Simulation summary

Crystal; Symmetry; Theory; Computed SOC-corrected band gap [eV]
MgPt7Sn2P2; #139; HSE06; 0.00